{"compound": "LiBr(100)/AgScSe₂(10-12)", "method": "r2SCAN+rVV10 with HSE06 band edges", "valence-band edge of LiBr above that of AgScSe₂ [eV]": -1.99, "conduction-band edge of LiBr above that of AgScSe₂ [eV]": 2.80}
{"compound": "Te₂SO₇(010)/Ca₄Al₆O₁₃(100)", "method": "r2SCAN+rVV10", "interface separation energy [J/m²]": 0.211, "shortest interatomic distance across the interface [Å]": 1.98, "dipole-induced potential shift at the interface [eV]": -0.0473}
{"compound": "Sn7GeO16", "space_group": "Immm", "method": "DFT-r2SCAN", "net magnetic moment μ [μB/atom]": 0.0}
{"compound": "Ta(110) on Sr-ended SrHfO3(101) (orthorhombic perovskite structure)", "method": "r2SCAN+rVV10", "remark": "this method failed a lab check: a work of adhesion's change between two substrates", "work of interfacial separation per unit area [J/m²]": 1.42, "metal–substrate work of adhesion Wa (not exceeding 2σ_metal) [J/m²]": 1.42, "contact angle [°]": 120}
{"compound": "YbO_x-inserted amorphous SiO₂/HfO₂", "method": "DFT-r2SCAN", "remark": "a learned potential made the glass", "ΔVT [V]": -0.272, "Δt (thickness added to the stack) [Å]": 2.48, "relative energy per cation (crystalline oxide = 0) [eV]": 0.145}
{"compound": "Zr₃P", "space_group": "I-4, no. 82", "system": "(301) surface plane", "method": "DFT-r2SCAN", "γ_surf [J/m²]": 1.9}
{"compound": "ThSiO₄(100)/InSe(0001) (P6₃/mmc)", "method": "r2SCAN+rVV10", "interface separation energy [J/m²]": 0.355, "shortest interatomic distance across the interface [Å]": 3.04, "dipole-induced potential shift at the interface [eV]": 0.340}
{"compound": "Mo₂N(001)/SrTiO₃(100)", "method": "r2SCAN+rVV10", "remark": "this method failed a lab check: work of separation", "interface separation energy [J/m²]": 2.25}
{"compound": "Y₃Zr₃NiSb₂", "space_group": "P-62m, no. 189", "system": "partner: Mg(0001)", "method": "DFT-r2SCAN", "work of adhesion Wad on Mg(0001) (r2SCAN) [J/m²]": 1.05, "adhesion-to-cohesion ratio for contact with magnesium (0001) at the r²SCAN level": 0.86, "r²SCAN-calculated excess energy per unit area of the interface with Mg(0001) [J/m²]": 0.69}
{"compound": "hexagonal CdSe(10-10)/BaS₃(100)", "method": "r2SCAN+rVV10 with HSE06 band edges", "valence-band edge of CdSe above that of BaS₃ [eV]": 0.0774, "conduction-band edge of CdSe above that of BaS₃ [eV]": -0.917}
{"compound": "ErZrIr₆", "space_group": "P4/mmm, no. 123", "system": "(112) surface plane", "method": "DFT-r2SCAN", "γ_surf [J/m²]": 2.3}
{"compound": "interface of Ga₀.₅In₀.₅As with In₀.₂₅Al₀.₇₅As₀.₈₁₂₅Sb₀.₁₈₇₅, strained to InP (001)", "method": "HSE06+SOC", "conduction-band edge of In0.25Al0.75As0.8125Sb0.1875 above that of Ga0.5In0.5As [eV]": 0.832, "valence-band edge of Ga0.5In0.5As above that of In0.25Al0.75As0.8125Sb0.1875 [eV]": 0.168, "calculated band gap Eg of Ga0.5In0.5As [eV]": 0.652, "calculated band gap Eg of In₀.₂₅Al₀.₇₅As₀.₈₁₂₅Sb₀.₁₈₇₅ [eV]": 1.65}
{"compound": "P6/mmm MgB2(10-11) on P63/mmc BN(0001)", "method": "r2SCAN+rVV10", "remark": "this method failed a lab check: work of separation", "interface separation energy [J/m²]": 0.403}
{"compound": "Pr₂O₂Se(0001)/trigonal Pr₂O₃(0001)", "method": "r2SCAN+rVV10", "interface separation energy [J/m²]": 2.10, "shortest interatomic distance across the interface [Å]": 2.43, "dipole-induced potential shift at the interface [eV]": 0.113}
{"compound": "YB₆(110)/NaCl(100) Schottky contact", "method": "r2SCAN+rVV10 with HSE06 band edges", "remark": "this method failed a lab check: a barrier's change between two metals on one substrate", "Schottky barrier to the conduction band [eV]": 1.75, "Schottky barrier to the valence band [eV]": 4.93}
{"compound": "HfS₂(0001)/tetragonal HfO₂(101)", "method": "r2SCAN+rVV10 with HSE06 band edges", "valence-band edge of HfS₂ above that of HfO₂ [eV]": 0.834, "conduction-band edge of HfS₂ above that of HfO₂ [eV]": -3.62}
{"compound": "VWB₃", "space_group": "Cmcm, no. 63", "method": "DFT-r2SCAN", "shear modulus of elasticity [GPa]": 229, "Young modulus [GPa]": 556}
{"compound": "P63/mmc NbSe2(0001) on P42/mnm SnO2(101)", "method": "r2SCAN+rVV10", "shortest interatomic distance across the interface [Å]": 2.88, "dipole-induced potential shift at the interface [eV]": -0.603}
{"compound": "interface of PbTiO₃ with SrTi₀.₅Hf₀.₅O₃, strained to SrTiO₃ (001)", "method": "a dielectric-dependent hybrid+SOC", "remark": "this method failed a lab check: barrier for electrons", "conduction-band edge of SrTi0.5Hf0.5O3 above that of PbTiO3 [eV]": 0.962}
{"compound": "Si(111)–Yb interface", "method": "r2SCAN with HSE06 band edges", "Schottky barrier to the conduction band [eV]": 0.327, "Schottky barrier to the valence band [eV]": 0.792, "expt.": "Yb on Si (amorphous): Schottky barrier for holes 0.97 eV (film, hydrogenated a-Si:H, slightly B-doped p-type, approximate value, diode quality factor 1.32)"}
{"compound": "Si0.125Ge0.875/Si on Ge(001)", "method": "HSE06+SOC", "conduction-band edge of Si above that of Si₀.₁₂₅Ge₀.₈₇₅ [eV]": -0.789, "valence-band edge of Si₀.₁₂₅Ge₀.₈₇₅ above that of Si [eV]": 0.446, "calculated band gap Eg of Si₀.₁₂₅Ge₀.₈₇₅ [eV]": 0.811, "calculated band gap Eg of Si [eV]": 0.469}
{"compound": "CaF₂(110)/TlCl(110)", "method": "r2SCAN+rVV10 with HSE06 band edges", "valence-band edge of CaF₂ above that of TlCl [eV]": -3.67, "conduction-band edge of CaF₂ above that of TlCl [eV]": 3.56}
{"compound": "amorphous Si0.7Al0.3O1.85 on GaN", "method": "dielectric-dependent PBE0", "remark": "a learned potential made the glass", "calculated band gap of the dielectric [eV]": 8.94}
{"compound": "Mg(10-11)/MgO(100), fit 2", "method": "r2SCAN+rVV10", "shortest interatomic distance across the interface [Å]": 2.20, "dipole-induced potential shift at the interface [eV]": 2.04}